compound, space group, system, theory, result, experimental value
MnPd₃Sn, "C2/c, monoclinic", -, r2SCAN, magnitude of the Mn spin magnetic moment with spin-orbit coupling 4.16 Bohr magnetons, -
C40 CrSi2, P6222, -, r2SCAN, ΔEf -0.25 eV atom⁻¹, "formation enthalpy = -100.5 kJ/mol (hexagonal, 298 K)"
MnNi4Zn7, P-1, -, r2SCAN, g(EF) 0.46 per eV per atom, -
Ca3Pd3Sn8, C2/m, 119Sn Mössbauer spectrum, r2SCAN, average isomer shift relative to CaSnO₃ or SnO₂ 2.26 mm/s, -
Fr5AgO2Se, P4/mmm, -, r²SCAN+rVV10, mean Bader effective charge QB of Fr 0.77 e; mean Bader effective charge QB of Ag 0.21 e; mean Bader effective charge QB of O -1.30 e; mean Bader effective charge QB of Se -1.45 e, -
Bi₃C₂Sc₇, "Cmmm, orthorhombic", -, r2SCAN, number of electrons in occupied 6p states per Bi atom 3.9; band center ε_6p − EF of occupied Bi states -3.51 eV, -
AlGa₃Ti₆, "P2₁/m, monoclinic", -, r2SCAN, ΔEf -0.41 eV atom⁻¹, -
F₇HfNa₃, "Cm, monoclinic", -, r2SCAN, computed minimum direct band gap with spin-orbit coupling 7.25 eV, -
Y4RhGa, C2/c, -, r2SCAN, Fermi-level DOS projected onto Y 4d orbitals (per eV per Y atom) 0.73; Fermi-level DOS projected onto Rh 4d orbitals (per eV per Rh atom) 0.12; Fermi-level DOS projected onto Ga 4s orbitals (per eV per Ga atom) 0.022; Fermi-level DOS projected onto Ga 4p orbitals (per eV per Ga atom) 0.26, -
Al₂Cu₂La₃, "Immm, orthorhombic", -, r2SCAN, g(EF) 0.70 per eV per atom, -
CsHSn, "P2₁/m, monoclinic", -, HSE06, computed energy band gap 1.02 eV, -
BFe₂Si₂Y₂, "C2/m, monoclinic", -, r2SCAN, number of electrons in occupied 2p states per B atom 2.5; band center ε_2p − EF of occupied B states -2.61 eV, -
CuMgScTe₃, "P2₁/m, monoclinic", -, r²SCAN+rVV10, mean Cu Bader volume 14.5 Å^3; mean Mg Bader volume 7.2 Å^3; mean Sc Bader volume 11.7 Å^3; mean Te Bader volume 39.2 Å^3, -
AuCoSe₂, "R3̄m, rhombohedral", -, r2SCAN, compression modulus 94 GPa, -
Au₃KRb₂Sb₂, "R3̄m, rhombohedral", -, HSE06, computed energy band gap 1.55 eV, -
Mn₂O₁₂Yb₅, "C2/m, monoclinic", -, r²SCAN+U, minimum manganese–oxygen bond distance d_min 1.87 Å; minimum ytterbium–oxygen bond distance d_min 2.22 Å, -